First-principles data

crystal, symmetry, method, remark, result, experimental value
P63/mmc Ti(0001) on Fm-3m ThO2(111), -, r²SCAN+rVV10, -, minimum interfacial distance 2.08 angstrom; interface dipole (ID) 2.22 eV, -
CuPd(110) on CuAlO2(01−12) (delafossite structure), -, r²SCAN+rVV10, this method failed a lab check: a work of adhesion's change between two substrates, separation work 1.36 J m⁻²; work of adhesion (lesser of the work of separation and twice the metal surface energy) 1.36 J m⁻²; contact angle 108 °, -
cubic LiCl(100)/orthorhombic Si2N2O(110) interface, -, r²SCAN+rVV10, -, ideal work of separation (W_sep) 1.12 J m⁻²; minimum interfacial distance 1.96 angstrom; interface dipole (ID) -0.841 eV, -
V3Ge/Si(111) interface, -, r2SCAN, -, interface energy E_int 0.579 J m⁻², -
hexagonal Tm(10-11)/cubic CaO(100) interface, -, r²SCAN+rVV10, -, minimum interfacial distance 2.26 angstrom; interface dipole (ID) 3.06 eV, -
DyScP2, R-3m, r2SCAN, -, B0 97 GPa, -
hexagonal Mg(0001)/hexagonal MnSb(10-10) interface, -, r²SCAN+rVV10, -, ideal work of separation (W_sep) 1.07 J m⁻²; minimum interfacial distance 2.81 angstrom; work function of Mg minus that of MnSb -0.818 eV, -
W(110)/ZnO(11−20) interface, -, r²SCAN+rVV10, -, film–substrate separation 1.74 angstrom, -
cubic TaIr3(100)/cubic BaTe(100) interface, -, r²SCAN+rVV10, this method failed a lab check: work of separation, ideal work of separation (W_sep) 1.71 J m⁻², -
monoclinic HfZrO4(001) [ferroelectric hafnia (100)]/tetragonal Sr4As2O(001), -, r²SCAN+rVV10 with HSE06 band edges, -, valence band offset Ev(HfZrO4) − Ev(Sr4As2O) -3.52 eV; conduction band offset Ec(HfZrO4) − Ec(Sr4As2O) 0.455 eV, -
hexagonal Ti(10-11)/orthorhombic AlGaN2(010) [wurtzite (10-10)] interface, -, r²SCAN+rVV10, this method failed a lab check: work of separation, ideal work of separation (W_sep) 3.69 J m⁻², -
tetragonal Pd4S(100)/hexagonal Zr5Si3(10-10) interface, -, r²SCAN+rVV10, -, ideal work of separation (W_sep) 4.82 J m⁻²; minimum interfacial distance 2.33 angstrom; work function of Pd4S minus that of Zr5Si3 1.41 eV, -
cubic LiCl(100)/orthorhombic ScAlN2(010) [wurtzite (10-10)], -, r²SCAN+rVV10 with HSE06 band edges, -, valence band offset Ev(LiCl) − Ev(ScAlN2) -3.02 eV; conduction band offset Ec(LiCl) − Ec(ScAlN2) 0.661 eV, -
PbTiO3/NaTa0.5Sb0.5O3 on Ba0.5Pb0.5TiO3(001), -, a dielectric-dependent hybrid + SOC, -, valence band offset Ev(PbTiO3) − Ev(NaTa0.5Sb0.5O3) 1.59 eV; calculated bandgap of PbTiO3 2.42 eV; calculated bandgap of NaTa0.5Sb0.5O3 4.85 eV, -
cubic MgS(100)/cubic InP(100) interface, -, r²SCAN+rVV10, -, ideal work of separation (W_sep) 0.447 J m⁻²; minimum interfacial distance 2.68 angstrom; interface dipole (ID) -0.701 eV, -
Y3Ge5/GaAs(001) interface, -, r2SCAN, -, interface energy E_int -0.236 J m⁻², -
P63/mmc BN(0001) on F-43m BP(111)B, -, r²SCAN+rVV10, -, ideal work of separation (W_sep) 0.368 J m⁻²; minimum interfacial distance 2.88 angstrom; interface dipole (ID) -0.500 eV, -
hexagonal NiSb(0001) on top of zircon-type CaCrO4(110), -, r²SCAN+rVV10 with HSE06 band edges, this method failed a lab check: a barrier's change between two metals on one substrate, n-type Schottky barrier height 0.299 eV; p-type Schottky barrier height 3.26 eV, -
trinickel phosphide (Ni3P), I-4, r2SCAN, -, mass per unit volume 8.08 g cm⁻³; energy relative to competing phases -16 meV atom⁻¹; cohesive energy (E_coh) 4.77 eV/atom; DOS at the Fermi level 0.54 per eV per atom, density = 7.66 g/cm³ (X-ray)
HfSi2/BeTe(001) interface, -, r²SCAN with HSE06 band edges, this method failed a lab check: a barrier's change between two contacts on one III–V crystal; this method failed a lab check: a barrier's change between two nitrides or other such compounds on Si or Ge, n-type Schottky barrier height 1.32 eV; p-type Schottky barrier height 1.09 eV, -
Nb6Ga3N2, P63/mcm, r2SCAN, -, ΔEf -0.69 eV/atom, -
CuBC4N4, P-43m, r2SCAN, -, B0 68 GPa, -
TiAl(101)/polar orthorhombic hafnia-type ZrO2(110) interface, -, r²SCAN+rVV10, this method failed a lab check: a work of adhesion's change between two substrates, separation work 1.96 J m⁻²; work of adhesion (lesser of the work of separation and twice the metal surface energy) 1.96 J m⁻²; contact angle 92.3 °, -
Mo(110)/polar orthorhombic hafnia-type ZrO2(210) interface, -, r²SCAN+rVV10 with HSE06 band edges, -, n-type Schottky barrier height 1.80 eV, -